First-principles data

an O vacancy with added F near the interface of SiO2 on Si(001) (model 2), 0.8 Å into the Si from interface 1
functional: r²SCAN
remark: one site in one model; the passivant doesn't stay bonded at the defect; not checked against measurements
energy gain on capture of a free F atom (positive if bound) without change of the charge state 0: 4.04 eV